Simulation summary

crystal  space group  system  method  remark  result
layered perovskite MgRb2F4  -  -  GGA-PBEsol  without LO-TO splitting  top optical phonon 412 cm-1
TiPdCuGa  F-43m  -  GGA-PBEsol  without LO-TO splitting  top optical phonon 229 cm-1
CsClF2  R-3m  -  MS1  -  energy of formation -1.74 eV/atom
MoAl intermetallic  Fd-3m  -  SevenNet-0 (machine-learned potential)  -  volume 15.6 Å³/atom
cadmium tin sulfide Cd3SnS4  I-42m  -  mBEEF  -  energy of formation -0.58 eV/atom
ordered Zn0.5Hg0.5Se  Cm  -  PET-OMat-S+D3(BJ) (machine-learned potential)  -  energy of formation -0.38 eV/atom
TlInSe2O6F2  Pm  -  SevenNet-l3i5 (machine-learned potential)  -  highest zone-centre vibration of the computed cell 786.4 cm⁻¹
Ti2WCu intermetallic  Fm-3m  -  HSE06  -  bulk modulus 173 GPa
Cu2GaAlS4  I-4  -  MS-B86bl  -  energy of formation -0.62 eV/atom
VPd2Zn intermetallic  Fmmm  -  MACE-MPA-0 (machine-learned potential)  -  volume 14.5 Å³/atom
strontium indium phosphide SrIn2P2  P6_3/mmc  -  LDA  -  energy of formation -0.67 eV/atom
chromium cobalt germanide Cr3Co4Ge2  P-3m1  -  HSE06  doubtful: the cell isn't fully relaxed  volume 11.7 Å³/atom
Al2InP2As  Imm2  -  GGA-PBEsol  -  mean electron mass 0.33 m_e
magnesium yttrium nitride MgY3N  Pm-3m  +1.5% biaxial strain in the (001) plane  r²SCAN  -  volume 23.7 Å³/atom
Ti3Nb3W2Al4 intermetallic  I4/mmm  -  optB86b-vdW  -  energy of formation -0.22 eV/atom
Ni2CuAl intermetallic  Fm-3m  -  EAM (force field)  -  shear modulus (Hill average) 30.53 GPa; Young's modulus (Hill average) 82.62 GPa; energy relative to the P4/mmm structure 21.45 meV/atom; Poisson's ratio (Hill average) 0.353
Hg2SnPbS2  Pm  -  SCAN+rVV10  doubtful: this method may have relaxed the cell to another structure than the given one  volume 27.2 Å³/atom
IrInO4  P21/c  -  GGA-PBEsol  -  energy of formation -1.12 eV/atom
ThCs2Br3Cl2I  Fmm2  -  HISS  doubtful: it includes the strain energy of another functional's geometry  energy of mixing from Cs2ThBr5I and Cs2ThCl5I in the I4mm structure -0.557 meV/atom
magnesium platinum silicide Mg2PtSi  P6_3/mmc  -  r²SCAN  -  resistivity from phonons at 300 K (in the basal plane) 8.831 μΩ cm; resistivity from phonons at 300 K (along c) 72.32 μΩ cm; electron-phonon coupling constant λ 0.281; electrons' mean free path at 300 K 17.06 nm
sodium lithium bismuth iodide NaLi2BiI6  R3  +3% biaxial strain in the (0001) plane, other dimensions held  r²SCAN  -  lowest optical phonon at the zone centre (negative if imaginary) 29.32 cm⁻¹; mean electronic relative permittivity 4.343; long-wavelength refractive index (mean over directions) 2.084; birefringence (extraordinary less ordinary index) -0.025
vanadium digermanide  I4/mmm  -  rSCAN  -  density of states within about 0.2 eV of the Fermi level 0.411 states/eV per atom; mean Fermi velocity 5.127 10⁵ m/s
palladium carbide PdC2  Pa-3  -  GGA-PBEsol  -  volume 9.9 Å³/atom
Fe9Al2Zn intermetallic  P-3m1  -  GGA-PBEsol  -  net moment 1.69 μB/atom